DFT results

At the rev-vdW-DF2 on r²SCAN+rVV10 geometries level, the reaction Si-O + H2 → Si-H + H-O of one molecule with one Si-O bond in OSG network (SiCOH) of composition Si30C10O55H30 with a third as many CH3 groups as silicon atoms (for cleavage of one 1.62 Å bond selected for a low transition-state energy, where the attacked Si has 4 O neighbors and the departing O has 2 Si neighbors, with an Si–O–Si angle of 122°) (remark: the same calculation in r2SCAN+rVV10 missed its lab check on reaction energies; the glass is a bond-switching model) shows a reaction energy (from the free gas and the empty glass, negative if favourable) of 0.88 eV.
At the rev-vdW-DF2//r²SCAN+rVV10 level, the reaction MoF6 → MoF6* (between the inhibitors) at a full inhibitor layer of aniline (bound by aniline → C6H6N* + ½ H2; 4.5 per nm²), less one molecule per cell, on TiN (100), bare (cell footprint 1.78 nm²) (remark: not checked against measurements) shows a reaction energy (from the separated reactants to the adsorbed products) of -3.46 eV.
According to rev-vdW-DF2, IrH(PF3)4* → IrH(PF3)3* + PF3* on Al/Ir-terminated IrAl(110) (remark: this method puts whole depositions too far uphill) has a reaction energy (each species adsorbed separately) of -3.25 eV.
At the rev-vdW-DF2 level, CH2CH* → CH2C* + H* on the Mo/Si-terminated (110) surface of tetragonal MoSi2 (remark: not checked against measurements) shows a reaction energy (each species adsorbed separately) of -0.29 eV.
According to optB88-vdW//r²SCAN+rVV10, the reaction Si-H* + Hf(NMe2)4 → Si-Hf(NMe2)3* + HNMe2 (Hf(NMe2)4 = tetrakis(dimethylamido)hafnium) on 4H-SiC(0001) with 1 ML of H (one atop each surface Si) (cell footprint 0.98 nm²) (remark: not checked against measurements; on the hexagonally stacked one of this polytype's two terraces) has a reaction energy (from the separated reactants to the separated products) of 0.19 eV.
According to HSE06-D3(BJ)//r²SCAN+rVV10, the reaction [C5H5N]* + Mo(CO)6 → [C5H5N]Mo(CO)5* + CO at a full inhibitor layer of pyridine (bound by pyridine → pyridine*; 0.9 per nm²) on amorphous Al2O3 with 7.2 OH per nm² (1.11 nm² cell) (remark: not checked against measurements; a product has no bond to the surface, and might desorb; one patch of a glass that a learned potential made; other bonds change too; the slab has a lower form) has a reaction energy (from the separated reactants to the adsorbed products) of 0.38 eV and a reaction energy (from the separated reactants to the separated products) of 0.71 eV.
At the r²SCAN+rVV10//rev-vdW-DF2 level, the reaction SiH3CH2CHCH2* → SiH2CH2CHCH2* + H* on Si-terminated MnP-type RhSi(011) (axes b < a < c) (remark: not checked against measurements) shows a reaction energy (each species adsorbed separately) of -1.34 eV.
According to r²SCAN+rVV10, the etch step HCl(g) → Cl (on 1 Ti) + H (on 1 C) (HCl breaking its H-Cl bond) on bare (100) facet of TiC (simulation cell with a 1.21 nm² cross-section parallel to the surface) (remark: not checked against measurements) has a reaction energy (from the separated reactants to the product) of -1.28 eV.
At the RPBE//rev-vdW-DF2 level, the surface reaction AlH2Cl_ads → AlHCl_ads + H_ads on single-crystal Cu(111) (remark: this method puts whole depositions too far uphill) shows a reaction energy (each species adsorbed separately) of -0.13 eV.
At the RPBE//rev-vdW-DF2 level, the surface reaction BHN(CH3)2_ads → BN(CH3)2_ads + H_ads on single-crystal Mo(110) (remark: not checked against measurements) shows a reaction energy (each species adsorbed separately) of -0.05 eV.
At the r²SCAN+rVV10//rev-vdW-DF2 level, the reaction Ta(HN(CH3)2)(N(CH3)2)N* → Ta(N(CH3)2)N* + HN(CH3)2* on N-terminated ε-TaN(10-11) (remark: this method puts whole depositions too far uphill) shows a reaction energy (each species adsorbed separately) of -0.06 eV.
According to r²SCAN+rVV10//rev-vdW-DF2, the splitting of surface-bound SiCl2N(C(CH3)(NCH3))(CH3) into surface-bound SiClN(C(CH3)(NCH3))(CH3) and one Cl adatom on the CoSi2(111) slab terminated by silicon (remark: not checked against measurements) has a reaction energy (each species adsorbed separately) of 0.07 eV.
At the rev-vdW-DF2 level, the elementary step Ru(cyclo[CCHCHCHCH])(CH3)(CO)2(ads) → Ru(CH3)(CO)2(ads) + cyclo[CCHCHCHCH](ads) on the Ru(0001) surface (remark: this method puts whole depositions too far uphill) shows a reaction energy (each species adsorbed separately) of 0.82 eV.
At the RPBE//rev-vdW-DF2 level, the formation of Hhfac* and NH2* from hfac* and NH3* on Rh(111) (Hhfac: hexafluoroacetylacetone (enol), hfac: hexafluoroacetylacetonate) (remark: not checked against measurements) shows a reaction energy (each species adsorbed separately) of 0.30 eV.
At the RPBE//rev-vdW-DF2 level, the surface reaction TiBr4* + AlCl3* → AlBrCl3* + TiBr3* on the Al-terminated γ-TiAl(110) surface (remark: this method puts whole depositions too far uphill; may include the slab's own magnetism) shows a reaction energy (each species adsorbed separately) of 0.55 eV.
According to r²SCAN+rVV10//rev-vdW-DF2, the reaction CH2CCH* → CH2C* + CH* on Ru/Si-terminated CsCl-type RuSi(110) (remark: not checked against measurements) has a reaction energy (each species adsorbed separately) of 0.00 eV.
According to optB88-vdW//rev-vdW-DF2, C6* chain formation from the C6* ring on silicon-terminated NbSi2(10-12) (chain-C6: a chain of bare carbon atoms, ring-C6: a ring of bare carbon atoms) (remark: not checked against measurements; the surface itself rearranges) has a reaction energy (each species adsorbed separately) of -0.99 eV.
According to RPBE//rev-vdW-DF2, SiF2(ads) → SiF(ads) + F(ads) on Si-terminated NiSi2(111) (remark: not checked against measurements) has a reaction energy (each species adsorbed separately) of -0.01 eV.
At the rev-vdW-DF2 level, the elementary step CHCHCCHCHC* + * → CCHCHC* + C2H2* on W(110) (remark: not checked against measurements) shows a reaction energy (each species adsorbed separately) of -1.15 eV.
At the PBE0-D3(BJ) on r²SCAN+rVV10 geometries level, the reaction Si-O + H2O → Si-OH + H-O of one molecule with one Si-O bond in carbon-doped oxide (SiCOH) with two CH3 for every three Si (amorphous Si27C18O45H54 model) (representative scissile bond of 1.61 Å, attacked Si center 4-fold coordinated by O, departing O 2-fold by Si with a bond angle of 145°) (remark: the same calculation in r2SCAN+rVV10 missed its lab check on reaction energies; the glass is a bond-switching model) shows a reaction energy (from the free gas and the empty glass, negative if favourable) of 0.09 eV.
At the rev-vdW-DF2//r²SCAN+rVV10 level, the reaction O-H* + Hf(MeCp)2Me2 → O-Hf(MeCp)Me2* + MeCpH (Hf(MeCp)2Me2 = dimethylbis(methylcyclopentadienyl)hafnium) at a full inhibitor layer of aniline (bound by aniline + OH* → C6H6N* + H2O; 4.2 per nm²), less one molecule per cell, on amorphous HfO2 with 6.7 OH/nm² (cell footprint 1.19 nm²) (remark: not checked against measurements; a surface atom is drawn up, over an unknown barrier; one patch of a glass that a learned potential made) shows a reaction energy (from the separated reactants to the adsorbed products) of 1.76 eV and a reaction energy (from the separated reactants to the separated products) of 0.84 eV.
According to optB88-vdW//rev-vdW-DF2, the reaction CH2C* → CHC* + H* on Al-terminated Al3Ta(110) (remark: not checked against measurements) has a reaction energy (each species adsorbed separately) of 0.80 eV.
According to rev-vdW-DF2//r²SCAN+rVV10, the reaction N-H* + HfCp(NMe2)3 → N-Hf(C5H5)(NMe2)2* + HNMe2 (HfCp(NMe2)3 = (cyclopentadienyl)tris(dimethylamido)hafnium) at a full inhibitor layer of butyltrihydroxysilane (bound by Si(nBu)(OH)3 + NH2* → SiC4H11O3* + NH3; 3.4 per nm²), less one molecule per cell, on amorphous Si3N4 with 4.3 NH2 and 4.3 NH per nm² (1.16 nm² cell) (remark: not checked against measurements; its edge-sharing tetrahedra may be unusually reactive; one patch of a glass that a learned potential made; the reference layer relaxed to a lower form; the slab has a lower form) has a reaction energy (from the separated reactants to the adsorbed products) of 1.35 eV and a reaction energy (from the separated reactants to the separated products) of 0.92 eV.
According to r²SCAN+rVV10, the reaction SiMe3(NMe2) → SiMe3* + NMe2* (SiMe3(NMe2) = (dimethylamino)trimethylsilane) on bare NiSi(010), in the setting Pnma, whose b is the shortest axis (1.13 nm² cell) (remark: not checked against measurements; the slab has a lower form) has a reaction energy (from the separated reactants to the adsorbed products) of -1.54 eV.
At the r²SCAN on r²SCAN+rVV10 geometries level, the reaction Si-O + H2O → Si-OH + H-O of one molecule with one Si-O bond in amorphous Si4O5N2 (at one 1.65 Å bond picked for a low transition state, with the attacked Si bonded to 2 O and 2 N, and the leaving O to 2 Si at an angle of 91° to the bond) (remark: the same calculation in r2SCAN+rVV10 missed its lab check on reaction energies; a learned potential made the glass) shows a reaction energy (from the free gas and the empty glass, negative if favourable) of -0.97 eV.
According to optB88-vdW//rev-vdW-DF2, the surface reaction Al(CH3CH(CH2)CH3)2(acac)(ads) → Al(CH3CH(CH2)CH3)(acac)(ads) + CH3CH(CH2)CH3(ads) on Al/Sc-terminated Al3Sc(111) (acac: acetylacetonate) (remark: this method puts whole depositions too far uphill) has a reaction energy (each species adsorbed separately) of -0.26 eV.
At the RPBE//rev-vdW-DF2 level, the reaction BN(C(CH3)(NCH3))(CH3)* → Me-amd* + B* on Ni(111) (Me-amd: N,N'-dimethylacetamidinate) (remark: not checked against measurements) shows a reaction energy (each species adsorbed separately) of 1.68 eV.
According to rev-vdW-DF2, the reaction IrO(Cp)* → IrO* + (Cp)* on Ir(111) (remark: this method puts whole depositions too far uphill) has a reaction energy (each species adsorbed separately) of -0.60 eV.
At the RPBE//rev-vdW-DF2 level, the elementary step Al(CH3)3I* → Al(CH3)2I* + CH3* on θ-CuAl2(001) with Al termination (remark: this method puts whole depositions too far uphill) shows a reaction energy (each species adsorbed separately) of -0.43 eV.
According to RPBE//rev-vdW-DF2, the surface reaction HfCl2_ads → HfCl_ads + Cl_ads on HfN(100), Hf/N termination (remark: this method puts whole depositions too far uphill; the program warned about an electronic state) has a reaction energy (each species adsorbed separately) of 0.75 eV.
At the RPBE//r²SCAN+rVV10 level, the reaction SiH2CH3* → SiH2* + CH3* (decomposition of an adsorbed fragment; the group's CH3 moves to a surface Si atom that is three or more bonds from its site, and its Si atom bonds to a surface Ge atom that is two bonds from its site) at the two atoms of one dimer (Si-SiH2CH3 and Si-H) on otherwise clean pseudomorphic Si0.5Ge0.5(001)-2×1 on Si (−2.0% in-plane strain) (cell cross-section 2.36 nm² parallel to the surface) (remark: not checked against measurements; a state with two lone dangling bonds may have a lower, spin-polarized form; one random arrangement of the alloy) shows a reaction energy of 0.25 eV.
At the rev-vdW-DF2//r²SCAN+rVV10 level, the reaction Hf(NMe2)4 → C8H23HfN4* + H* (by C-H scission; Hf(NMe2)4 = tetrakis(dimethylamido)hafnium) on bare WC(0001), ending in W (0.88 nm² cell) (remark: not checked against measurements) shows a reaction energy (from the separated reactants to the adsorbed products) of -4.96 eV.